First-principles data

With vdW-DF3-opt1, we obtain for CoZrMg (No. 63) (under 9 GPa) a density of electronic states g(E) within roughly 0.2 eV on either side of the Fermi level of 0.677 states/eV per atom.

With HSE12, we obtain for Ti4MoCo3 (P4/mmm) a density of electronic states g(E) within roughly 0.2 eV on either side of the Fermi level of 0.552 states/eV per atom.

Calculations on GaCoRuHf (No. 216) with DFT-PBEsol yield a density of electronic states g(E) within roughly 0.2 eV on either side of the Fermi level of 0.127 states/eV per atom, a shear modulus (VRH average) of 98.96 GPa, a Young's modulus E in the Hill approximation of 256.3 GPa, a C11 of 334.2 GPa, a C12 of 145.2 GPa and a C44 of 102.0 GPa.

With MVS, we obtain for Y₆O (No. 162) (with the lattice vectors of Sc₆O) a density of electronic states g(E) within roughly 0.2 eV on either side of the Fermi level of 1.098 states/eV per atom.

With HSE12s, we obtain for RuV₃ (No. 223) a density of electronic states g(E) within roughly 0.2 eV on either side of the Fermi level of 0.542 states/eV per atom.

Calculations on RhV (No. 65) with DFT-HSE06 yield a density of electronic states g(E) within roughly 0.2 eV on either side of the Fermi level of 0.228 states/eV per atom and an average Fermi velocity of 4.730 10⁵ m/s.

With DFT-HSE06, we obtain for Sc2Co3Ga (R-3m) a density of electronic states g(E) within roughly 0.2 eV on either side of the Fermi level of 0.458 states/eV per atom.

With vdW-DF-cx, we obtain for IrRuMnNb (No. 216) ((111) biaxial strain, ε = +1%) a density of electronic states g(E) within roughly 0.2 eV on either side of the Fermi level of 0.354 states/eV per atom, an average Fermi velocity of 4.077 10⁵ m/s, a spin polarisation near the Fermi level of 21.69 % and a max. atomic spin moment ms of 3.824 μB.

With DFT-r2SCAN, we obtain for BiNiIn₂AgSb (No. 5) a density of electronic states g(E) within roughly 0.2 eV on either side of the Fermi level of 0.460 states/eV per atom.

Calculations on BaAu3B2 (P6/mmm) with DFT (LDA) yield a density of electronic states g(E) within roughly 0.2 eV on either side of the Fermi level of 0.383 states/eV per atom.

With DFT-HSE06, we obtain for AlZr₂N (No. 166) a density of electronic states g(E) within roughly 0.2 eV on either side of the Fermi level of 0.299 states/eV per atom and an average Fermi velocity of 5.190 10⁵ m/s.

Calculations on CuTiHf (No. 107) (uniaxial strain ε = -1.5% along [100]) with DFT-HSE06 yield a density of electronic states g(E) within roughly 0.2 eV on either side of the Fermi level of 0.365 states/eV per atom, an average Fermi velocity of 4.322 10⁵ m/s, a strain energy of 1.744 meV/atom and a uniaxial stress (tension positive) of -2.353 GPa.

Calculations on Zn₃GeN (No. 221) with DFT-HSE06 yield a density of electronic states g(E) within roughly 0.2 eV on either side of the Fermi level of 0.405 states/eV per atom.

With TM, we obtain for TaGeSb (No. 129) a density of electronic states g(E) within roughly 0.2 eV on either side of the Fermi level of 0.279 states/eV per atom.

With optPBE-vdW, we obtain for Ga₂NSb (No. 26) (uniaxial strain ε = -2.4% along [100]) a density of electronic states g(E) within roughly 0.2 eV on either side of the Fermi level of 0.263 states/eV per atom, a strain energy of 2.755 meV/atom and a uniaxial stress (tension positive) of -1.852 GPa.

Calculations on Bi₃GaHf₂ (No. 115) with MS1 yield a density of electronic states g(E) within roughly 0.2 eV on either side of the Fermi level of 0.451 states/eV per atom.

With DFT-r2SCAN, we obtain for ZnZr₄C₂Sb (No. 187) a density of electronic states g(E) within roughly 0.2 eV on either side of the Fermi level of 0.523 states/eV per atom.

Calculations on AuK₂Br₂Cl₂ (No. 65) ((001) biaxial strain, ε = -0.5%) with optB86b-vdW yield a density of electronic states g(E) within roughly 0.2 eV on either side of the Fermi level of 0.427 states/eV per atom, a strain energy of 0.257 meV/atom and a direction-averaged in-plane stress σip (positive for tension) of -0.195 GPa.

With PBEsol+SOC, we obtain for ordered Sn₀.₅Si₁.₅GeC (No. 25) a density of electronic states g(E) within roughly 0.2 eV on either side of the Fermi level of 0.297 states/eV per atom.

Calculations on Al₃NiCoRu (No. 99) ((001) biaxial strain, ε = +1%) with MS-B86bl yield a density of electronic states g(E) within roughly 0.2 eV on either side of the Fermi level of 0.352 states/eV per atom, a strain energy of 2.447 meV/atom and a direction-averaged in-plane stress σip (positive for tension) of 3.290 GPa.

Calculations on CoIrRuNb (No. 47) ((001) biaxial strain, ε = +0.8%) with WC yield a density of electronic states g(E) within roughly 0.2 eV on either side of the Fermi level of 0.861 states/eV per atom and an average Fermi velocity of 4.030 10⁵ m/s.

With DFT (LDA), we obtain for Al₃Ru₂ (No. 139) (shear strain of +2.25% between the [100] and [001] directions) a density of electronic states g(E) within roughly 0.2 eV on either side of the Fermi level of 0.284 states/eV per atom.

With mBEEF, we obtain for Bi₂In₂NiAg (No. 22) a density of electronic states g(E) within roughly 0.2 eV on either side of the Fermi level of 0.441 states/eV per atom.

With WC, we obtain for CuMgBa (No. 129) (with the lattice vectors of BaMgAu) (remark: doubtful: it relaxed to a cell whose proportions differ from the given one's by over 8%) a density of electronic states g(E) within roughly 0.2 eV on either side of the Fermi level of 0.793 states/eV per atom.